DFT results

| Crystal | Space group | Functional | Shear modulus (Hill average) [GPa] | Young's modulus (Hill average) [GPa] | Poisson's ratio (Hill average) | Longitudinal speed of sound in a polycrystal [km/s] | Transverse speed of sound in a polycrystal [km/s] | Elastic Debye temperature [K] |
|---|---|---|---|---|---|---|---|---|
| ScGa₅N₆ | Cm, no. 8 | MACE-MPA-0 (machine-learned potential) | 83.54 | 211.5 | 0.266 | 6.919 | 3.907 | 563.9 |